DFT results

TiF<sub>4</sub> [Pnma, no. 62], tantalum on the titanium site (Ta<sub>Ti</sub>), 4c position, (x, y, z) = (0.07, 0.25, 0.14), growth chemical potentials minimizing the defect's E<sub>form</sub> by r2SCAN+rVV10 with HSE06 band edges (remark: further charges may be stable; Its formation energy is below zero at every Fermi level, so either the crystal takes up this defect in bulk, or a competing phase that would limit it isn't listed) → defect formation energy of the +1 charge state for E<sub>F</sub> at the valence band edge -5.00 eV, defect formation energy of the 0 charge state for E<sub>F</sub> at the valence band edge -0.19 eV
YBiO<sub>4</sub> [P2/c, no. 13], chromium on the bismuth site (Cr<sub>Bi</sub>), host decomposition products as atomic reservoirs by r2SCAN with HSE06 band edges (remark: further charges may be stable) → formation energy for E<sub>F</sub> in the middle of the band gap 0.50 eV